Calculated properties

Crystal & Symmetry & System & Functional & Change in the relaxation volume on pairing [Å³] & Largest displacement of a host atom [Å] & Bader charge of Al [e] & Shortest Al-Cu distance [Å] & Displacement of Al off the lattice site [Å] & Bader charge of S [e] \\
\hline
copper & Fm-3m, #225 & pair of substitutional Al and S atoms on the Cu sublattice, cell with 108 lattice sites, actual separation 3.72 Å, nominal site separation 3.57 Å, 4 mutual host neighbours & r2SCAN & 0.1 & 0.05 & 1.73 & 2.53 & 0.04 & -0.75 \\